Formula	System	Method	Remark	Zinc-67 quadrupolar coupling C_Q [MHz]
amorphous ternary oxide containing indium and zinc in a mole ratio of 1 to 1	Zn atom (bonded to 4 O at 1.93 to 2.04 Å), defect-free, quenched sample 7	HSE06 on r²SCAN geometries	such values missed their lab check; a learned potential made the glass	11.6